SevenNet-0 (machine-learned potential) predicts that a neutral tungsten vacancy (site 5 of 5) in W₅CrN₆ [P3m1, No. 156] (48-atom cell, from the pure elements) has a defect formation energy of 1.41 eV.